DFT results

| compound | symmetry | case | theory | remark | result |
|---|---|---|---|---|---|
| the reaction Rh(CH2CHCHCH2)(Cp)* → Rh(CH2CHCHCH2)* + (Cp)* on Rh(111) precovered with 10.2 O per nm² | - | 1.57 nm² cell | RPBE//rev-vdW-DF2 | the saddle has no imaginary mode on a rigid slab; the top lies below the separated reactants or products | transition-state energy referenced to the vapor-phase reactant 1.34 eV; ΔE_a,app (covered − clean), with gas-phase reference states 1.94 eV |
| the reaction CH* → C* + H* on Al-terminated Ni2Al3(10-11) | - | - | harmonic transition-state theory on r2SCAN+rVV10//rev-vdW-DF2 | the same calculation in rev-vdW-DF2 missed its lab check on barriers | log10 k_fwd (s⁻¹) at 200 °C -8.0; log10 k_fwd (s⁻¹) at 300 °C -4.3; log10 k_fwd (s⁻¹) at 400 °C -1.7; log10 k_b (s⁻¹ per site, unit coverages) at 300 °C -0.2 |
| GaAs (gallium(III) arsenide) | - | O on the As site next to Mg on the Ga site, minimum-energy configuration at every charge state | DD-r2SCAN | - | lowest principal value of the elastic dipole tensor for q = -1, E_F = E_VBM (positive = expansive) -10.0 eV; P_2 (principal elastic dipole components ordered P_1 ≤ P_2 ≤ P_3, positive = expansive), q = -1, E_F = E_VBM -9.0 eV; P_max(q = -1, E_F = E_VBM), largest eigenvalue of the elastic dipole tensor (positive = expansion) 1.5 eV |
| S-covered ZrN(100) at a coverage of 19.1 S atoms/nm², starting from the clean surface | - | 0.84 nm^2 surface supercell | r2SCAN+rVV10 | a rebuilt layer, which a real surface needn't reach; the slab may be too thin | number of broken back bonds per cell 45 |
| amorphous oxide with a metal composition of In:Ga:Zn = 2:3:1 | - | Ga atom (neighbours O at 1.93, 2.01, 2.05, 2.09 and 2.28 Å; H at 1.54 Å; nearest metal Ga at 3.02 Å; 1.54 Å from the defect) at interstitial H (charge -1; as H on metal; nearest metals Ga at 1.5 Å, Ga at 2.5 Å, Ga at 2.7 Å, In at 2.9 Å and In at 3.2 Å) | LAK on r2SCAN geometries | such values missed their lab check; a learned potential made the glass; usually not the lowest form at this charge | ⁷¹Ga C_Q -34.7 MHz; EFG asymmetry parameter η 0.73 |
| O-covered Ir(111) (0.25 ML, fcc sites, 2×2) | - | Cl atom (bonded to 2 Ir of the surface) of reacted SiMe2Cl2 (split into C2H6ClSi (on Ir and O) and Cl (on Ir)), adsorption density 0.98 nm⁻² | r2SCAN on r2SCAN+rVV10 geometries | other products may be lower | Cl Bader charge (ground state) -0.38 e; Bader charge on Cl in the core-hole state, including the charge of the hole 0.03 e; Bader electron gain ΔN of the adsorbate in response to core ionization (overestimates the transferred charge) 0.62 |
| surface-fluorinated monoclinic ZrO₂(-111) (F coverage: 18.0 atoms/nm²) | - | reaction ZrH2* + F* + SiH4(g) → ZrH3* + SiH3F(g) at a top Zr atom (originally bonded to 6 F; already out on the surface, 6.4 Å from its lattice site), 1.33 nm² supercell with the surface rebuilt | r2SCAN+rVV10 | not checked against measurements; includes a rearrangement of the surface; the surface has many rebuilt forms, and lower ones may exist; the surface is metastable, as it has a lower form | reaction energy ΔE for taking up the ligand 0.64 eV |
| a 6-atom Zn cluster on bare GaN(10-10) | - | lowest form found, unreacted with the surface | r2SCAN+rVV10 | this method missed its lab check; a larger cell may hold a lower, longer shape | per-atom dissociation energy of the supported cluster into isolated adatoms 0.22 eV; E_detach (one atom to an isolated adatom) 0.03 eV; formation energy per atom relative to the bulk metal 0.26 eV; binding energy per atom relative to free atoms (positive = bound) 1.42 eV; E_frag (4 + 2 atoms, fragments adsorbed) 0.77 eV; E_frag (3 + 3 atoms, fragments adsorbed) 1.06 eV |
| Si (silicon) | - | Zn on a lattice site, charge state 0, 2 unpaired spins | r2SCAN + T-matrix | not checked against measurements; leaves out scattering by the defect's spin or reorientation; rough, as its electronic state depends on the k-points; sensitive to a small gap between the defect's levels | lowest phonon scattering resonance frequency (sharp or broad) from phase-shift analysis 2.9 THz |
| clean C54-TiSi₂(001) | - | C atom (bonded to H and 2 C, and to Ti of the surface) of intact adsorbed RuCp2, adsorption density 0.64 nm⁻² | r2SCAN on r2SCAN+rVV10 geometries | the thin slab distorts; the surface is metastable, as it has a lower form; partly dissociated, with a bond stretched by over 18%; a bond of the surface opens | C Bader charge (ground state) -0.31 e; Bader charge on C in the core-hole state, including the charge of the hole -1.32 e; Bader electron gain ΔN of the adsorbate in response to core ionization (overestimates the transferred charge) 0.65 |
| aqueous oxidation of the Si-P bond of SiH2(OH)-PH2 (a cluster model of phosphorus-doped silicon) by H2O2 with NH3 | - | 3 additional explicit water molecules, 1 M preassociated etchant, stepwise oxidation | ωB97M-V/SMD//B3LYP-D4 | this method missed its lab check | gas-phase electronic energy term in the Gibbs free energy barrier ΔG‡ at 25 °C -8.5 kJ/mol; continuum solvation contribution to the Gibbs energy of activation at 25 °C -1.9 kJ/mol; zero-point correction to the Gibbs free energy barrier at 25 °C 10.5 kJ/mol; thermal enthalpy component of the free energy barrier at 25 °C -1.5 kJ/mol; entropic contribution (−TΔS‡) to the Gibbs free energy of activation at 25 °C 56.3 kJ/mol |
| SiH₂Cl₂/α-Al₂O₃(1-102), hydroxylated (terminal OH: 4.1 nm⁻², bridging OH: 4.1 nm⁻²) | - | 0.82 intact molecules per nm² | HSE06-D3//r2SCAN+rVV10 | not checked against measurements; at best metastable, as a reacted form is lower in r2SCAN+rVV10 | adsorption energy (negative if bound) -1.77 eV |
| substitutional W at the Mo site in a freestanding 2H-MoS₂ monolayer under a compressive biaxial strain of 2% | - | - | HSE06 | not checked against measurements | ΔH_f of the neutral defect from bcc W and bcc Mo 0.18 eV |
| H₃PO₄ attack on an Y(OH)F(H₂O)-OY(OH)₂(H₂O) cluster representing Y₂O₃ with Y–O bond rupture in aqueous medium | - | 1 M etchant, 3 more waters treated explicitly, bond from the metal to the incoming group forms first | ωB97M-V/SMD//B3LYP-D4 | this method missed its lab check; the change with temperature is unreliable; the vibrations don't confirm a saddle; the metal has fewer neighbors than in many solids, so may react far more easily than its film; the metal may hold too few waters; ωB97M-V's barriers on metals are below measured ones; forms with a further bridge, which can be much lower, were left out | ΔG‡ at 80 °C (maximum rise in G from the reactants or any prior minimum) 42.3 kJ/mol; log10 of the per-bond transition state theory rate in s⁻¹ at 80 °C in 1 M etchant 6.6; ΔG‡ at 160 °C (maximum rise in G from the reactants or any prior minimum) 44.7 kJ/mol; log10 of the per-bond transition state theory rate in s⁻¹ at 160 °C in 1 M etchant 7.6 |
| decomposition of surface-bound CH₃CH₂I to surface-bound CH₂CH₂I and H on Mo(110) with 8.9 coadsorbed Cl atoms per nm² | - | cell cross-section 1.12 nm^2 | harmonic transition-state theory on RPBE//rev-vdW-DF2 | the layer rearranges into a higher form than its reference, and a lower one may exist; the barrier may be too high, as the path starts above the reactants' lowest state | log10 k_b (s⁻¹ per site, unit coverages) at 300 °C 11.0 |
| ZnO (zinc(II) oxide) | - | Li on the Zn site next to Ag on the Zn site, charge -1, spin 1/2, about Cs symmetry, nucleus: Zn with 4 O at 1.92 to 1.98 Å, 3.21 Å from the atom with the most spin, mean of 2 alike | PBEsol on HSE06 geometries | - | quadrupole coupling constant of ⁶⁷Zn -7.25 MHz; net spin within the atom's Voronoi cell 0.004 electrons |
| bare (0001)-oriented slab of hexagonal La₂O₃ | - | C atom (in C4F3; bonded to 2 C, and to La of the surface) of reacted hexafluorobutadiene (split into 3 × F (on La) and C4F3 (on La and O)), adsorption density 0.83 nm⁻² | r2SCAN ΔSCF on r2SCAN+rVV10 geometries | not checked against measurements; other products may be lower | initial-state part of the C 1s shift (relative to C bonded to 2 C and F in gaseous C4F6) -2.92 eV |
| amorphous oxide with a metal composition of In:Ga:Zn = 3:2:1 | - | Ga atom (bonded to 4 O; 2.61 Å from the defect) at interstitial H (charge -1; as a hydroxyl; nearest metals In at 2.5 Å, In at 2.6 Å, Ga at 2.6 Å, In at 2.6 Å and In at 2.8 Å) | r2SCAN | not checked against measurements; a learned potential made the glass; it may ionize in a larger cell; metals trap two of the electrons, and in HSE06 such forms are almost never as stable as charge +1; without the cell's charged background, about 0.2 eV higher per unit of positive charge; with the core hole its sign may differ | Ga 1s XPS binding energy shift (initial-state approximation) referenced to the mean of all Ga sites in the defect-free film 0.15 eV; Ga 1s binding energy shift in the initial-state approximation, relative to the same atom without the defect 0.09 eV |
| gaseous Re(CH3N(CH3)NH)Cl4 | - | - | ωB97X-D3(BJ) | - | permanent dipole moment 6.57 D |
| beta-Si3N4 | P63/m | C on N's site next to a vacancy of N, on the N site with 3 Si neighbours at a mean 1.73 Å and the N site with 3 Si neighbours at a mean 1.74 Å, net spin 1 μB at charge -1 and 0 μB at charge -2, in a metastable form at charge -2 | HSE06 + one-dimensional multiphonon theory | the pair isn't bound at some charges; depends on where the coupling is taken; such values missed their lab check badly, and real capture can be far faster | σ_n (direct multiphonon, 300 K, q = -1) 1.6e-19 cm²; σ_n (direct multiphonon, 150 K, q = -1) 1.4e-20 cm²; σ_n (direct multiphonon, 450 K, q = -1) 6.5e-19 cm²; C_n (300 K, direct multiphonon capture, defect charge q = -1 before capture) 2.2e-12 cm³/s; E_σ for electron capture near 300 K, initial charge state q = -1 0.09 eV |
| Mo-site S at the commensurate MoSi₂(110)/TaN(0001) heterointerface, with tetragonal MoSi₂ and N-terminated TaN of WC type | - | one solute per 0.71 nm² of interface, lattice-matched at 4:9 surface cells with a 0.1° twist, mismatch strain of 2.8% and 2.5% taken up by TaN | PBEsol | the same calculation in r2SCAN missed its lab check; an idealized interface, with no sites tried inside the TaN; the fracture surfaces are metastable | Rice-Wang embrittlement energy per solute atom, signed negative for embrittlers and positive for cohesion enhancers, solute ending up on the TaN fracture surface -2.85 eV |
| rutile stannic oxide | - | N on the O site next to N on the O site, charge 0, spin 1, about C2h symmetry, nucleus: Sn with 6 O at 2.04 to 2.07 Å, 4.71 Å from the atom with the most spin, mean of 2 alike | HSE06 | the isotropic part lacks core polarization | smallest-magnitude ¹¹⁹Sn A-tensor principal component 11.3 MHz; intermediate-magnitude principal value of the ¹¹⁹Sn hyperfine tensor 11.3 MHz; principal ¹¹⁹Sn hyperfine coupling constant of largest magnitude 12.2 MHz |
| an O vacancy near the interface of nitrided SiO2 on Si0.75Ge0.25(110) strained to Si | - | 3.4 Å into the amorphous SiO2 from interface 1, at a site bonded to 2 Si | HSE06 | one site in one model; this method missed its lab check | Fermi contact coupling of 29Si at the atom carrying the most spin, charge state +1 -1208.8 MHz |
| C | Fd-3m | Sn on C's site next to a vacancy of C, charge +1, spin 1/2, about C2h symmetry, nucleus: C with 4 C at 1.52 to 1.55 Å, 2.41 Å from the atom with the most spin, mean of 4 alike | HSE06 | - | carbon-13 contact hyperfine coupling 9.17 MHz; ¹³C anisotropic hyperfine parameter b (A∥ = a + 2b) 2.46 MHz; net spin within the atom's Voronoi cell 0.016 electrons; l = 0 projected spin population in the atom's PAW sphere 0.002 electrons; p-orbital spin population in the atom's PAW sphere 0.011 electrons |